First-principles data

When an anti-rutile dititanium nitride(101) slab (7.7 Å slab) is calculated with N12, the work function φ is 2.6 eV.
We ran DFT (PBEsol) on a FeCo6Ni2(010) slab in Immm (11.0 Å slab) and found that its density of electronic states g(E) within roughly 0.2 eV on either side of the Fermi level is 1.119 states/eV per atom, its spin polarisation near the Fermi level is -66.20 % and its maximum spin magnetic moment on a single atom is 2.491 μB.
We ran r2SCAN+D3(BJ) on a neutral Cd-on-Te antisite defect (site 2 of 4) in ordered CdS0.5Te0.5 in R3m (vs. pure elements, 48 atoms/cell) (remark: doubtful) and found that its formation energy E_f is 3.2 eV.
When a HfCoGe(001) slab in Pnma (7.1 Å slab) is calculated with r2SCAN meta-GGA, the calculated bandgap energy is 0.0 eV.
When a (11-20)-oriented surface of scandium monoantimonide (ScSb) in P6_3/mmc (6.1 Å slab) is calculated with DFT (PBEsol), the surface energy γ is 1.2 J/m^2.
We ran DFT-LDA on TaIrSi in P21/m and found that its density of electronic states g(E) within roughly 0.4 eV on either side of the Fermi level is 0.407 states/eV per atom.
When Pb4Se3Te in Cmmm is calculated with LC-ωPBE, the calculated largest Eg near the Fermi energy is 4.373 eV and the calculated energy of the lowest unoccupied state relative to the highest occupied state is 4.373 eV.
When PtNiRu2 in P4mm is calculated with rVV10 (remark: doubtful), the density of electronic states g(E) within roughly 0.4 eV on either side of the Fermi level is 1.174 states/eV per atom.
When a Cr2InCl6(11-20) slab in P-31m (6.2 Å slab) is calculated with r2SCAN meta-GGA, the calculated bandgap energy is 0.4 eV.
When LuYO4 in Cm is calculated with DFT (PBEsol), the bulk modulus K is 164 GPa.
We ran HSE06 hybrid DFT on a neutral interstitial H atom in CuInSn in R-3m (vs. pure elements, 24 atoms/cell) (remark: doubtful: it includes the strain energy of another functional's geometry) and found that its formation energy E_f is 1.0 eV.
We ran rMS-RPBEl on B-site Zn in InAl2BP4 in Amm2 (1/4 substitution) and found that its calculated largest Eg near the Fermi energy is 1.107 eV and its calculated energy of the lowest unoccupied state relative to the highest occupied state is 0.000 eV.
We ran v2-sregTM on CaPt4P2 in P42/mnm and found that its density of electronic states g(E) within roughly 0.4 eV on either side of the Fermi level is 0.459 states/eV per atom.
We ran r2SCAN meta-GGA on TaWIr6 in P-6m2 and found that its density of electronic states g(E) within roughly 0.4 eV on either side of the Fermi level is 0.425 states/eV per atom.
We ran DFT (PBEsol) on the (101) surface of Au2Zn2In in I4/mmm (10.7 Å film) and found that its calculated bandgap energy is 0.0 eV.
When Cu-site Be in stannite Cu2HgSnTe4 (1/8 substitution) is calculated with HSE06 hybrid DFT (remark: doubtful: it includes the strain energy of another functional's geometry), the substitution energy is 0.5 eV.
When MnIr4Ga3 in I4/mmm is calculated with DFT-LDA, the density of electronic states g(E) within roughly 0.4 eV on either side of the Fermi level is 0.351 states/eV per atom, the spin polarisation near the Fermi level is 51.64 % and the maximum spin magnetic moment on a single atom is 3.610 μB.
We ran r2SCAN meta-GGA on a Zr6GaBi2(10-10) slab in P-62m (6.6 Å slab) and found that its surface energy γ is 1.4 J/m^2.
When a neutral Pt interstitial in Y3Pt12Ga in P4/mmm (32-atom cell) is calculated with r2SCAN meta-GGA, the largest displacement magnitude among host-lattice atoms is 1.125 Å.
We ran SG4 on a Cs2BeO2(010) slab in C2/m (5.9 Å slab) and found that its ionization energy is 2.6 eV.
We ran r2SCAN meta-GGA on TiNbTa4Ni2Al16 in Fmm2 and found that its formation energy is -0.3 eV atom⁻¹.
We ran DFT (PBEsol) on Ti4N3 in R-3m and found that its volume is 10 Å³/atom.
We ran PET-OMat-S (machine-learned potential) on a neutral Hf-on-Y antisite defect in YHfCo4 in F-43m (vs. pure elements, 24 atoms/cell) and found that its formation energy E_f is -0.9 eV.
When Hg-site Sb in Cd5HgSeTe5 in P3m1 (1/4 substitution) is calculated with r2SCAN meta-GGA, the lattice parameter a is 4.596 Å, the length of lattice vector c is 22.72 Å, the average distance from the impurity site to the 4 nearest atoms is 3.055 Å and the volume change per atom is 1.192 %.
We ran DFT (PBEsol) on ordered Ta1.5Nb0.5Ga in Amm2 and found that its density of electronic states g(E) within roughly 0.4 eV on either side of the Fermi level is 0.801 states/eV per atom and its formation energy referenced to the I4/mmm phases of Nb2Ga and Ta2Ga is 0.091 meV per atom.
When ordered TiIn0.8Al0.2 in P4/mmm is calculated with SevenNet-l3i5 (machine-learned potential), the elastic tensor component C44 is 44.59 GPa, the Hill-averaged Poisson ratio is 0.362, the aggregate compressional wave velocity VP is 4.745 km/s, the polycrystalline shear wave velocity is 2.207 km/s and the Debye temperature derived from elastic moduli is 280.2 K.
We ran DFT (PBEsol) on Sr2Pd4CuSi3 in P-4m2 and found that its density of electronic states g(E) within roughly 0.4 eV on either side of the Fermi level is 0.510 states/eV per atom.
We ran r2SCAN+rVV10 on a Cs2LiFeCl6(110) slab in Fm-3m (14.1 Å slab) (remark: not the ground state) and found that its ionization energy is 6.9 eV.
When a Sc6Ge2PTe3(010) slab in C2/m (5.9 Å slab) is calculated with HSE06 hybrid DFT (remark: doubtful: it includes the strain energy of another functional's geometry), the surface energy γ is 1.3 J/m^2.
We ran r2SCAN+D3(BJ) on an orthorhombic perovskite bismuth indate(010) slab in Pna2_1 (8.4 Å slab) and found that its calculated Eg^dir is 3.068 eV.
We ran PET-OMAD-S (machine-learned potential) on a neutral Ca-site vacancy in CaLaPd5As2 in P4/mmm (vs. pure elements, 36 atoms/cell) and found that its formation energy E_f is 3.5 eV.
We ran HSE06 hybrid DFT on Ag-site Li (site 1 of 3) in Sr2Ag4SnGe3 in C222 (1/12 substitution) and found that its density of electronic states g(E) within roughly 0.4 eV on either side of the Fermi level is 0.362 states/eV per atom.